* (010)-oriented La3NTeSe surface (space group #11), 8.4 Å thick: optB88-vdW work function 3.05 eV
* Mn2TiS6 (space group #12), sheet, 2L: r2SCAN meta-GGA electron affinity 5.66 eV
* rock-salt InAs (space group Fm-3m), (110) surface, 4.0 Å film: HSE06 hybrid DFT (remark: doubtful: it includes the strain energy of another functional's geometry) surface energy 0.40 J/m² [observed: InAs (F-43m): surface energy 0.43 J/m² (single crystal, (110) face, indentation)]
* (010)-oriented MgCN2 surface (space group #62), 8.1 Å thick: HSE06 hybrid DFT ionization potential 6.11 eV
* ZnInYS3 (space group #63), neutral Zn-on-In antisite defect (Zn_In), 36-atom supercell, referenced to the pure elements: r2SCAN meta-GGA (remark: doubtful: the cell's symmetry or starting geometry may have kept it from a lower structure) defect formation energy 1.64 eV
* PtSnS2Te2 (space group #156), Br at the S position (Br_S) (site 1 of 2), site fraction 1/8: vdW-DF (remark: doubtful: it includes the strain energy of another functional's geometry) substitution energy -0.57 eV
* SnTiSr2O6 (space group #225): DFT (PBEsol) energy of formation -2.78 eV per atom
* Sn3Ge5S2Se4Te2 (space group #107): DFT (PBEsol) volume 24.4 Å³ per atom
* GaCa2Si (space group #38): WC density of states within about 0.2 eV of the Fermi level 0.338 states/eV per atom, mean Fermi velocity 4.140 10⁵ m/s
* SrAgCuGe2 (space group I-4m2): HSE06 hybrid DFT elastic constant C33 123.4 GPa, elastic constant C44 42.37 GPa, Poisson's ratio (Hill average) 0.263
* ZnIn2TiO6 (space group R3), N substituting for O (3-fold site), 1 in 24: DFT (PBEsol) net spin moment of the cell 1 μB, largest spin moment on one atom 0.527 μB
* NbP2 (space group C2/m), (110) surface, 6.0 Å film: HSE06 hybrid DFT theoretical band gap 0.00 eV
* U3Cu4Ge4 (space group C2/m), Pb substituting for Ge (6-fold site), 1 in 12: DFT (PBEsol) lattice constant a 7.739 Å, lattice constant b 13.66 Å, lattice constant c 4.324 Å, mean distance from the doped site to its 6 nearest neighbours 2.698 Å, change in volume per atom 1.843 %
* CuPt8Y3 (space group #8), neutral Y-on-Pt antisite defect (Y_Pt) (site 1 of 4), cell size N_atoms = 36: DFT (PBEsol) mean outward shift of the defect site's first shell of neighbours 0.042 Å, largest shift of a host atom 0.599 Å
* (11-20)-oriented ZnCd3STe3 surface (space group #160), 4.4 Å thick: HSE06 hybrid DFT theoretical smallest direct gap 2.899 eV
* Sc4P3Te (space group #194), Ta at the Sc position (Ta_Sc) (3-fold site), dopant: Ta, 12.5%: TASK density of states within about 0.4 eV of the Fermi level 0.305 states/eV per atom
* Au4TiMg (space group #123): MS1 density of states within about 0.2 eV of the Fermi level 0.492 states/eV per atom
* β-FeLiPO4: HSEsol theoretical gap between filled and empty levels 3.067 eV, largest spin moment on one atom 3.571 μB [observed: FeLiPO4 (olivine, Pnma): ordered moment 3.8 μB (for Fe, neutron diffraction)]
* Y2CoNiO6 (space group R-3), Zn substituting for Ni, 1 in 4: N12-SX theoretical widest gap near the Fermi level 1.512 eV, theoretical gap between filled and empty levels 1.512 eV, net spin moment of the cell 10 μB, largest spin moment on one atom 1.623 μB
* ilmenite TiNiO3, Ba at the Ti position (Ba_Ti), site fraction 1/8: r2SCAN meta-GGA (remark: not the ground state) lattice constant a 5.110 Å, lattice constant c 13.73 Å, mean distance from the doped site to its 6 nearest neighbours 2.564 Å, change in volume per atom 3.305 %
* HfCuKS3 (space group #63), neutral vacancy on the Cu sublattice (V_Cu), cell size N_atoms = 36: AM05 (remark: doubtful) net spin moment of the cell 0.000 μB, largest spin moment on one atom 0.000 μB
* AgScAs2, (101) film, thickness ≈ 11 Å, indices referred to the ordered cell, Pd substituted for the outermost Ag: vdW-DF-C09 density of states within about 0.2 eV of the Fermi level 0.445 states/eV per atom
* Ga2Ag2ZrMg2 (space group #12): vdW-DF3-opt2 density of states within about 0.4 eV of the Fermi level 0.454 states/eV per atom
* ZnNb4C2P (space group #187): r2SCAN meta-GGA lattice constant a 3.237 Å, lattice constant c 12.45 Å